DFT (PBEsol) gives the (100) surface plane of Sr2ZrTiO6 (I4/m) (5.6 Å thick layer) an EA of 1.8 eV. DFT (LDA) gives the (110) surface plane of TiSnS4 (Imma) (7.6 Å thick layer) (remark: doubtful: the cells may differ in a second way, such as a distortion that only some of them made, so their differences needn't come from the stated change) an EA of 5.6 eV. SCAN gives a 2D sheet of Ge2SSe an EA of 3.4 eV. HSE06@PBE predicts that the (0001) surface plane of corundum-type Ga2O3 (6.7 Å thick layer) has an EA of 3.7 eV. As measured, Ga2O3 (C2/m) has an electron affinity of 4 eV. PBE0@PBE predicts that the (10-10) surface plane of alpha-BeO (7.0 Å thick layer) has an EA of 0.8 eV. When BeO (P63mc) is measured, the electron affinity is 1.5 eV. hybrid DFT (HSE06) predicts that the (010) surface of HfZrS4 (P21/m) (7.5 Å film) has an EA of 4.1 eV. DFT (r2SCAN) gives the (11-20) surface plane of In2NAs (R3m) (7.7 Å thick layer) an EA of 4.5 eV. revTPSS gives a sheet of Zr2SSe3 (Cm) (1 layer) an EA of 5.2 eV. DFT (LDA) predicts that the (110) surface of stishovite (SiO2) (P42/mnm) (5.9 Å film) has an EA of 4.4 eV. As measured, SiO2 (amorphous) has an electron affinity of 0.9 eV (298 K). DFT (PBE) gives the (010) surface plane of Ge3Si6C (Cm) (7.5 Å thick layer) an EA of 4.5 eV. WC predicts that the (001) surface plane of rock-salt ScN (Fm-3m) (6.8 Å thick layer) has an EA of 3.4 eV. DFT (PBE) predicts that the (010) surface of InAl3As4 (Cm) (6.1 Å film) has an EA of 4.8 eV. hybrid DFT (HSE06) predicts that the (100) surface plane of MgCd4S4Te (I-4m2) (8.6 Å thick layer) has an EA of 3.8 eV. DFT (PBE) predicts that the (11-20) surface plane of wurtzite AlSb (P63mc) (6.6 Å thick layer) has an EA of 4.5 eV. As measured, AlSb (zincblende, F-43m) has an electron affinity of 3.65 eV. hybrid DFT (HSE06) predicts that a substitutional I impurity at the Se site (ISe) (site 1 of 3) in a sheet of Sb2Se3 (x_I = 5.56%) (remark: doubtful) has an EA of 4.1 eV. HSE03 gives the (10-10) surface plane of Pb3STe2 (P-3m1) (3.9 Å thick layer) an EA of 4.1 eV. HSE06@PBE predicts that the (010) surface plane of Al5PAs4 (Cm) (4.0 Å thick layer) has an EA of 3.5 eV. hybrid DFT (HSE06) gives the (110) surface plane of Mg3ZnO4 (P4/mmm) (8.5 Å thick layer) an EA of 2.1 eV. BLYP predicts that the (11-20) surface plane of MgZnO2 (P3m1) (8.2 Å thick layer) has an EA of 3.3 eV. PBE+D3 predicts that a sheet of Sn2GeSSe5 (remark: doubtful) has an EA of 5.4 eV. r2SCAN+D3(BJ) predicts that the (010) surface plane of Ga3NPAs (Cm) (5.5 Å thick layer) has an EA of 4.5 eV. DFT (r2SCAN) predicts that the (100) surface plane of BaLi2GeS4 (I-42m) (6.7 Å thick layer) has an EA of 3.2 eV. RPBE gives the (11-20) surface plane of InGaTe2 (R-3m) (4.2 Å thick layer) an EA of 4.5 eV. PBE+D3(BJ) predicts that the (11-20) surface plane of Al4P2AsSb (R3m) (6.0 Å thick layer) has an EA of 5.1 eV. rSCAN gives the (0001) surface plane of lonsdaleite Ge (H-terminated 13.4 Å slab) an EA of 4.3 eV. DFT (r2SCAN) predicts that the (110) surface plane of Na2HgO2 (I4/mmm) (9.8 Å thick layer) has an EA of 2.8 eV. HSE06@PBE gives the (0001) surface of trigonal Te (P3121) (6.0 Å film) an EA of 5.2 eV. In the lab, Te (hexagonal, P3121) shows an electron affinity of 4.44 eV. PBE+D3(BJ) gives a 2D sheet of β-V2O5 (P21/m) (thickness of 2 layers) an EA of 7.2 eV. As measured, V2O5 (Pmmn) has an electron affinity of 6.46 eV. optB86b-vdW predicts that a 2D sheet of Mo3S4SeTe (Cm) (thickness of 3 layers) (remark: doubtful) has an EA of 4.0 eV. r2SCAN+D3(BJ) predicts that a 2D sheet of ZrTiP2Cl2 (Pm) (thickness of 2 layers) (remark: doubtful) has an EA of 5.3 eV. DFT (LDA) gives the (11-20) surface of InAlS3 (R3c) (12.7 Å film) an EA of 5.1 eV. DFT (PBEsol) predicts that the (100) surface plane of NaZnAs (P4/nmm) (4.1 Å thick layer) has an EA of 2.8 eV.